First-principles data

crystal & space group & theory & remark & result \\
\hline
Ag3 Cu2 Y3 & #189 & DFT-r2SCAN & - & interband ε$_2$ at 0.5 eV 106; interband ε$_2$ at 0.75 eV 60; interband ε$_2$ at 1 eV 40; interband ε$_2$ at 1.25 eV 24; interband ε$_2$ at 1.5 eV 12; interband ε$_2$ at 2 eV 11 \\
Ba1 Ge1 Li2 S3 Se1 & #8 & DFT-r2SCAN & - & average volume per atom 23.4 Å3/atom \\
As1 Hf1 Na1 O5 & #15 & DFT-r2SCAN & - & Hf 5d electron count per atom (filled states) 1.7; occupied Hf 5d band center relative to the valence band maximum -3.19 eV; As 4s electron count per atom (filled states) 0.5; occupied As 4s band center relative to the valence band maximum -8.90 eV; As 4p electron count per atom (filled states) 1.2; occupied As 4p band center relative to the valence band maximum -5.36 eV \\
Cu1 Ga2 Pd4 Y1 & #166 & DFT-r2SCAN & - & calculated VBM–CBM gap 0.00 eV \\
Th2AsI2 & P-3m1 & r2SCAN+rVV10 & - & 6d-projected local density of states at the Fermi level per eV per thorium atom 0.63; 5f-projected local density of states at the Fermi level per eV per thorium atom 0.36; 4s-projected local density of states at the Fermi level per eV per arsenic atom 0.001; 4p-projected local density of states at the Fermi level per eV per arsenic atom 0.029; 5p-projected local density of states at the Fermi level per eV per iodine atom 0.035 \\
Hf2 Se4 Ti1 & #12 & DFT-r2SCAN & - & Ti–Se nearest-neighbor distance 2.62 angstrom; Hf–Se nearest-neighbor distance 2.66 angstrom \\
Ge4 Rh2 Sc3 & #12 & DFT-r2SCAN & - & 450 nm reflectance 50 %; 550 nm reflectance 50 %; 633 nm reflectance 51 %; 650 nm reflectance 51 % \\
CsDy(SO4)2 & P-3 & DFT-r2SCAN & - & energy offset between the first and second valence bands 0.00 eV \\
Lu6 O12 Se1 & #148 & DFT-r2SCAN & - & calculated VBM–CBM gap 2.27 eV \\
Cd1 I8 Mn3 & #166 & r2SCAN+U+rVV10 & - & mean local plus induced spin moment per Mn atom 5 Bohr magnetons \\
Sc1 Si1 & #63 & DFT-r2SCAN & - & ε$_1$ at 633 nm 6.0; imaginary part of the dielectric function at 633 nm 13 \\
Cr1 Ga2 O6 V1 & #146 & r2SCAN+U & - & chromium electric field gradient (V$_{zz}$) 0.33 ×10²¹ V/m²; asymmetry parameter of the electric field gradient at Cr 0.00; size of the Cr NMR quadrupolar coupling C$_Q$ 1.18 MHz; highest Cr NQR frequency 0.590 MHz; vanadium electric field gradient (V$_{zz}$) 9.01 ×10²¹ V/m²; asymmetry parameter of the electric field gradient at V 0.00 \\
Fe1 Pt1 Rh2 & #119 & DFT-r2SCAN & metallic, and in good metals electrons carry most of the heat & B/G ratio 2.18; speed of longitudinal sound waves 5.32 km/s; speed of sound (transverse waves) 2.84 km/s; average speed of sound 3.17 km/s; characteristic Debye temperature Θ 393 K; κ$_{ph}$,min 1.1 W/m·K \\
Al2 Bi1 Ga1 O6 & #15 & r2SCAN shifted to the HSE06 gap+SOC & - & lowest photon energy with direct absorption coefficient α$_{dir}$ ≥ 1 μm⁻¹ 3.65 eV; calculated excess of the optical onset over the energy gap 0.07 eV; lowest photon energy with direct absorption coefficient α$_{dir}$ ≥ 10 μm⁻¹ 3.85 eV; absorption coefficient at 589 nm from direct transitions 0.00 per μm; maximum theoretical PV efficiency for a 0.5-micrometer-thick absorber (direct absorption only) 0.7 % \\
Pb3Cd3(BO3)4 & P63/m & DFT-HSE06 & - & calculated VBM–CBM gap 3.83 eV \\
C5 Nb6 O1 & #12 & DFT-r2SCAN & - & Drude plasma frequency 4.40 eV; rms Fermi velocity ⟨v_F²⟩^(1/2) 4.38 ×10⁵ m/s; product of resistivity and mean free path 12.0 ×10⁻¹⁶ Ω m²; ω$_p$,min 3.73 eV; plasma frequency along the direction where it is highest 5.26 eV; ρλ along the most favorable axis 8.56 ×10⁻¹⁶ Ω m² \\